Calculated properties

B3LYP-D4/C-PCM run on the aqueous cleavage of the Si-N bond of Si(OH)3-NHSiH3 (a cluster model of silicon nitride) by HF2⁻, 2 further explicit waters, etchant at 1 mol/L, associative path (remark: this method missed its lab check; ωB97M-V's Si-N barriers are far below those from measured etch rates) finished: increase in Gibbs energy at 25 °C across the pair of points setting the barrier in ωB97M-V = 59.7 kJ/mol
B3LYP-D4/C-PCM run on Ti–O bond cleavage in Ti(OH)3-OTi(OH)3 (TiO2 cluster model) by HF2⁻ and NH4⁺ in aqueous solution, 3 further explicit waters, etchant at 1 mol/L, its parts already together, a path on which the metal first binds the new group (remark: this method missed its lab check; B3LYP-D4 and ωB97M-V disagree, so the saddle may be misplaced; the metal has fewer neighbors than in many solids, so may react far more easily than its film; the metal may hold too few waters; ωB97M-V's barriers on metals are below measured ones; forms with a further bridge, which can be much lower, were left out) finished: increase in Gibbs energy at 25 °C across the pair of points setting the barrier in ωB97M-V = 8.1 kJ/mol
B3LYP-D4/C-PCM run on cleavage of the B–N bond between B(NH2)2 and NHB(NH2)2 by HF2⁻ (aq), cluster model of BN, 3 further explicit waters, etchant at 1 mol/L, associative path (remark: this method missed its lab check) finished: increase in Gibbs energy at 25 °C across the pair of points setting the barrier in ωB97M-V = 60.8 kJ/mol
B3LYP-D4/C-PCM run on Si-Si scission by OH⁻(aq) (Si model cluster: Si(SiH3)F2-SiH3), 1 further explicit water, etchant at 1 mol/L, associative path (remark: this method missed its lab check; with so few waters the barrier may be far off) finished: increase in Gibbs energy at 25 °C across the pair of points setting the barrier in ωB97M-V = 48.3 kJ/mol
B3LYP-D4/C-PCM run on HF-mediated Ge–O cleavage of Ge(OH)3-OSiH3 in water (cluster model for the oxide of SiGe), 4 further explicit waters, etchant at 1 mol/L, associative path (remark: this method missed its lab check) finished: increase in Gibbs energy at 25 °C across the pair of points setting the barrier in ωB97M-V = 35.1 kJ/mol
B3LYP-D4/C-PCM run on Si-H bond breaking of SiH(GeH3)2-H, modeling SiGe, by HF together with H3O⁺ in aqueous medium, 3 further explicit waters, etchant at 1 mol/L, its parts already together, direct path with no adduct (remark: this method missed its lab check) finished: increase in Gibbs energy at 25 °C across the pair of points setting the barrier in ωB97M-V = 114.3 kJ/mol
B3LYP-D4/C-PCM run on Al–O bond cleavage in AlCl2(H2O)-OAl(OH)2(H2O) (a cluster model of Al2O3) by HF2⁻ in aqueous solution, 3 further explicit waters, etchant at 1 mol/L, a path on which the metal first binds the new group (remark: this method missed its lab check; the metal has fewer neighbors than in many solids, so may react far more easily than its film; the metal may hold too few waters; ωB97M-V's barriers on metals are below measured ones; forms with a further bridge, which can be much lower, were left out) finished: increase in Gibbs energy at 25 °C across the pair of points setting the barrier in ωB97M-V = 21.0 kJ/mol
B3LYP-D4/C-PCM run on F⁻-mediated oxidation of the Ge-H linkage of cluster GeH2(SiH3)-H (SiGe model) by H2O2 in H2O, 3 further explicit waters, etchant at 1 mol/L, its parts already together, one-step oxidation (remark: this method missed its lab check; B3LYP-D4 and ωB97M-V disagree, so the saddle may be misplaced; ωB97M-V's barriers for Ge and SiGe are far above those from measured etch rates) finished: increase in Gibbs energy at 25 °C across the pair of points setting the barrier in ωB97M-V = 121.5 kJ/mol
B3LYP-D4/C-PCM run on the aqueous oxidation of the Si-Si bond of SiF3-SiH3 (a cluster model of silicon) by H2O2 with F⁻, 3 further explicit waters, etchant at 1 mol/L, its parts already together, multistep oxidation (remark: this method missed its lab check) finished: increase in Gibbs energy at 25 °C across the pair of points setting the barrier in ωB97M-V = 46.1 kJ/mol
B3LYP-D4/C-PCM run on aqueous cleavage of the Si-Si bond of SiH-Si at a corner of a ten-atom cage cut from silicon and capped with H, as on a (111) face (a cluster model of silicon) by water (helped by NH3), 3 further explicit waters, etchant at 1 mol/L, direct path with no adduct (remark: this method missed its lab check) finished: increase in Gibbs energy at 25 °C across the pair of points setting the barrier in ωB97M-V = 89.1 kJ/mol
B3LYP-D4/C-PCM run on Si-H bond of Si(SiH3)(OH)2-H, a cluster model of Si, cleaved in water by HF2⁻ with NH4⁺, 3 further explicit waters, etchant at 1 mol/L, its parts already together, associative path (remark: this method missed its lab check) finished: increase in Gibbs energy at 25 °C across the pair of points setting the barrier in ωB97M-V = 70.3 kJ/mol
B3LYP-D4/C-PCM run on aqueous-phase reaction of HF with SiH(SiH3)2-SiH3 (Si cluster model) that breaks the Si-Si bond, 2 further explicit waters, etchant at 1 mol/L, direct path with no adduct (remark: this method missed its lab check) finished: increase in Gibbs energy at 25 °C across the pair of points setting the barrier in ωB97M-V = 158.0 kJ/mol
B3LYP-D4/C-PCM run on hydrolytic cleavage of Si(CH3)(OH)2-OH (model cluster for low-k SiOCH) at its Si–O bond with the aid of H3PO4 in aqueous medium, 3 further explicit waters, etchant at 1 mol/L, associative path (remark: this method missed its lab check) finished: increase in Gibbs energy at 25 °C across the pair of points setting the barrier in ωB97M-V = 79.1 kJ/mol
B3LYP-D4/C-PCM run on Si-O bond breaking by HF in the water-solvated Si(CH3)(OH)2-OSiH3 cluster model of a low-permittivity organosilicate, 1 further explicit water, etchant at 1 mol/L, associative path (remark: this method missed its lab check) finished: increase in Gibbs energy at 25 °C across the pair of points setting the barrier in ωB97M-V = 97.6 kJ/mol